First-principles data

## AlN, Mo migration by the interstitial mechanism, wurtzite, charge +2, unpaired electrons: 2
hybrid DFT (HSE06) results
remark: this method missed its lab check
(0 0 1) in-plane migration barrier: 2.30 eV